{"compound": "orthorhombic BaCaCdSb2", "space_group": "Cmc21", "system": "neutral antisite Sb on the Cd sublattice (SbCd), 30-atom cell, from the pure elements", "method": "DFT (LDA)", "remark": "doubtful: it includes the strain energy of another functional's geometry", "formation enthalpy [eV]": 1.4}
{"compound": "orthorhombic TaCoSi", "space_group": "Pnma", "system": "neutral Co vacancy (VCo), 24-atom cell", "method": "DFT-PBEsol", "D(E) averaged from about 0.4 eV below to about 0.4 eV above EF [states/eV per atom]": 0.534}
{"compound": "(0001)-oriented trigonal Ir2Rh surface", "space_group": "P-3m1", "system": "19.8 Å film", "method": "DFT (r2SCAN)", "work function φ [eV]": 5.5}
{"compound": "Mg5MnPt6", "space_group": "Immm", "system": "(001) surface, 18.7 Å film", "method": "DFT (r2SCAN)", "surface energy γ [J/m2]": 1.6}
{"compound": "tetragonal ordered CdSnSe0.25S1.25Te0.5", "space_group": "I4mm", "method": "SevenNet-l3i5 (machine-learned potential)", "cell volume per atom [Å^3/atom]": 26}
{"compound": "hexagonal Sr2PdGa3", "space_group": "P-6m2", "system": "neutral interstitial H (H_{i}), 24-atom cell", "method": "hybrid DFT (HSE06)", "D(E) averaged from about 0.4 eV below to about 0.4 eV above EF [states/eV per atom]": 0.405}
{"compound": "SrMgZn", "system": "(001) film, about 8 Å thick (on the ordered crystal's own axes), with Ca for the outermost Sr", "method": "LDA+U+SOC", "D(E) averaged from about 0.2 eV below to about 0.2 eV above EF [states/eV per atom]": 0.713}
{"compound": "cubic Pd3In", "space_group": "Pm-3m", "system": "Pb-on-Pd substitution (PbPd), 1 in 24", "method": "DFT-PBEsol", "ΔE_sub [eV]": -0.2}
{"compound": "tetragonal AgAl", "space_group": "I4mm", "system": "neutral Ag vacancy (VAg) (site 2 of 4), 24-atom cell", "method": "DFT-PBEsol", "D(E) averaged from about 0.4 eV below to about 0.4 eV above EF [states/eV per atom]": 0.362}
{"compound": "monoclinic MgHgZn4Te6", "space_group": "Cm", "method": "DFT (r2SCAN)", "lattice constant a [Å]": 16.41, "cell length b [Å]": 4.398, "c-axis lattice parameter [Å]": 10.53}
{"compound": "(100)-oriented tetragonal LaYBC2 surface", "space_group": "I4mm", "system": "9.4 Å film", "method": "DFT (r2SCAN)", "D(E) averaged from about 0.2 eV below to about 0.2 eV above EF [states/eV per atom]": 0.469}
{"compound": "hexagonal KCuTe", "space_group": "P63/mmc", "method": "DFT (r2SCAN)", "E_f [eV per atom]": -0.7}
{"compound": "(11-20)-oriented rhombohedral BaRh2In surface", "space_group": "R-3m", "system": "11.5 Å film", "method": "r2SCAN+SOC", "D(E) averaged from about 0.2 eV below to about 0.2 eV above EF [states/eV per atom]": 0.589}
{"compound": "monoclinic Hf5Te8", "space_group": "C2/m", "system": "neutral interstitial B (B_{i}), 26-atom cell", "method": "OFR2", "D(E) averaged from about 0.4 eV below to about 0.4 eV above EF [states/eV per atom]": 0.466}
{"compound": "rhombohedral Ti3Ta2Al2C3", "space_group": "R3m", "system": "Sn-on-Al substitution (SnAl) (next to 6 Al, 3 Ta and 3 Ti), 1 in 8", "method": "DFT-PBEsol", "D(E) averaged from about 0.4 eV below to about 0.4 eV above EF [states/eV per atom]": 0.344}
{"compound": "(001)-oriented orthorhombic PbS2 surface", "space_group": "Pnnm", "system": "10.9 Å film", "method": "hybrid DFT (HSE06)", "ionisation energy [eV]": 4.5}
{"compound": "orthorhombic SrNiGe2", "space_group": "Cmmm", "method": "hybrid DFT (HSE06)", "computed band gap [eV]": 0.0}
{"compound": "orthorhombic ordered Sr0.5Ca0.5ZrO3", "space_group": "Pmn21", "method": "DFT-PBEsol", "cell volume per atom [Å^3/atom]": 13}
{"compound": "(100)-oriented tetragonal NbPd7 surface", "space_group": "I4/mmm", "system": "7.8 Å film", "method": "DFT (r2SCAN)", "work function φ [eV]": 4.8}
{"compound": "Hf3ZrC2S2", "space_group": "P3m1", "method": "v2-sregTM", "D(E) averaged from about 0.4 eV below to about 0.4 eV above EF [states/eV per atom]": 0.207}
{"compound": "(10-10)-oriented trigonal Mg3Y2Au4 surface", "space_group": "P-3m1", "system": "16.4 Å film", "method": "PET-OMAD-S (machine-learned potential)", "remark": "doubtful: the cells may differ in a second way, such as a distortion that only some of them made, so their differences needn't come from the stated change", "surface energy γ [J/m2]": 1.1}
{"compound": "LaCuRhGe2", "space_group": "I-4m2", "system": "(100) surface, 4.2 Å film", "method": "HSE03", "remark": "doubtful: it includes the strain energy of another functional's geometry", "surface energy γ [J/m2]": 1.2}
{"compound": "orthorhombic GaAlSe3", "space_group": "Cmc21", "method": "rev-vdW-DF2", "E_f [eV per atom]": -0.6}
{"compound": "(11-20)-oriented trigonal KNaTeBr6 surface", "space_group": "P312", "system": "3.7 Å film", "method": "DFT-PBEsol", "surface energy γ [J/m2]": 0.2}
{"compound": "tetragonal ordered CuGa0.5Al0.5Te2", "space_group": "I-42m", "system": "neutral antisite Cu on the Al sublattice (CuAl), 32-atom cell, from the pure elements", "method": "r2SCAN+D4", "remark": "doubtful", "formation enthalpy [eV]": 1.1}
{"compound": "monoclinic Co4Cu7Al", "space_group": "Cm", "system": "neutral Co vacancy (VCo) (next to 1 Al, 4 Co and 7 Cu), 36-atom cell", "method": "DFT (r2SCAN)", "D(E) averaged from about 0.4 eV below to about 0.4 eV above EF [states/eV per atom]": 0.561, "spin polarisation near the Fermi level [%]": -45.52, "net spin magnetic moment per cell [μB]": 17.18, "maximum local spin moment [μB]": 1.767}
{"compound": "MnRh6Al5", "space_group": "Cmmm", "system": "(010) surface, 12.6 Å film", "method": "HSE12s", "D(E) averaged from about 0.2 eV below to about 0.2 eV above EF [states/eV per atom]": 0.221, "spin polarisation near the Fermi level [%]": 5.35, "maximum local spin moment [μB]": 4.338}
{"compound": "orthorhombic ordered Mg0.25Cd0.125Hg0.125Zn0.5Te", "space_group": "Amm2", "method": "SG4", "cell volume per atom [Å^3/atom]": 31}
{"compound": "PbCdSnTe3", "space_group": "Imm2", "system": "(100) surface, 8.8 Å film", "method": "HSEsol+SOC", "ionisation energy [eV]": 4.7}
{"compound": "rhombohedral Sb2Se2Te", "space_group": "R3m", "system": "Bi-on-Sb substitution (BiSb) (next to 6 Se), 1 in 14", "method": "r2SCAN+rVV10", "ΔE_sub [eV]": -0.4}
{"compound": "tetragonal W2RuNi", "space_group": "P4/mmm", "system": "Cu-on-Ru substitution (CuRu), 1 in 8", "method": "r2SCAN+SOC", "D(E) averaged from about 0.4 eV below to about 0.4 eV above EF [states/eV per atom]": 0.582}
{"compound": "(010)-oriented anticotunnite Li2S surface", "system": "7.5 Å film", "method": "hybrid DFT (HSE06)", "computed band gap [eV]": 3.9}